Computed values

Crystal; Space group; Case; Method; Remark; Enthalpy of formation [eV per atom]; lab value
MgZn₃Sn₂O₈; Pm, #6; -; DFT-PBE; -; -1.65; -
InBr; Cmcm, #63; -; PET-MAD-S 1.6 (machine-learned potential); -; -0.86; formation enthalpy -41.9 kcal/mol (298 K)
SnPtSe₄; C2/m, #12; -; rSCAN; doubtful: it includes the strain energy of another functional's geometry; -0.41; -
ZrN; P63/mmc; -; DFT-PBE; doubtful: it includes the strain energy of another functional's geometry; -1.41; ZrN (Fm-3m): formation enthalpy -87 kcal/mol (298 K)
ScSb₃Se₂Te₄; Pm, #6; atomically thin sheet, 1 layer; PBE+D3(BJ); -; -0.41; -
InGaAlBP₄; Cm, #8; -; vdW-DF-cx; doubtful: it includes the strain energy of another functional's geometry; -0.21; -
Nb₃Br₈; R-3m, #166; -; PBE+D3(BJ); -; -1.15; -
InGaAlN₃; Cm, #8; -; DFT-PBEsol; doubtful: it includes the strain energy of another functional's geometry; -0.60; -
PbSb₂Te₄; R-3m, #166; -; r2SCAN+rVV10; doubtful: it includes the strain energy of another functional's geometry; -0.22; -
BaCaPb₂Ti₄O₁₂; Amm2, #38; -; DFT-PBE; -; -2.74; -
GeSb₂Te₄; R-3m, #166; -; DFT-PBEsol; -; -0.01; formation enthalpy -79.14 kJ/mol, or -0.1172 eV/atom (layered tetradymite-like, 298 K, silver-saturated, extrapolated from 455-505 K, EMF of galvanic cells)
K₄PtNi; R-3m, #166; -; PET-OMat-S (machine-learned potential); -; 0.35; -